First-principles data

| Compound | Symmetry | System | Functional | Remark | Vacuum work function [eV] |
|---|---|---|---|---|---|
| (0001)-oriented Rh2Pd surface | P-3m1, No. 164 | 6.6 Å thick | hybrid DFT (HSE06) | - | 4.93 |
| (1 0 0)-oriented Zr2Si surface | I4/mmm, No. 139 | 7.7 Å thick | hybrid DFT (HSE06) | - | 3.43 |
| CrRuIrGa | F-43m | (110) surface, 6.3 Å film | DFT (r2SCAN) | not the ground state; doubtful | 4.64 |
| Ir7Rh3 | C2/m | (010) surface, 3.8 Å film | DFT (r2SCAN) | - | 5.58 |
| Mn3Pt2Ni5 | Pmmm | (110) surface, 4.2 Å film | HSE03 | doubtful: the k-mesh, or the interpolation on it, may be too coarse | 4.37 |
| PtPdNi2 | - | (11-20) film, about 8 Å thick, with Zn for the outermost Pd | optB88-vdW | - | 4.62 |
| Ba2Pt3 | - | (110) surface slab, about 7 Å thick, with palladium in place of the outermost platinum | DFT-PBEsol | - | 2.98 |
| (1 1 0)-oriented MoPt2 surface | Immm, No. 71 | 13.5 Å thick | DFT (r2SCAN) | - | 5.23 |
| Mg2AuAg | - | (110) surface slab, about 9 Å thick, with cadmium in place of the outermost silver | TM | doubtful: the k-mesh, or the interpolation on it, may be too coarse | 4.14 |
| (0 0 1)-oriented VO surface | P4/nmm, No. 129 | 17.9 Å thick | LDA+SOC | - | 3.20 |
| (0 0 1)-oriented TaPd2 surface | I4/mmm, No. 139 | 16.7 Å thick | hybrid DFT (HSE06) | - | 5.24 |
| (0001)-oriented Sr3MnN3 surface | P6_3/m, No. 176 | 7.8 Å thick | vdW-DF | - | 1.77 |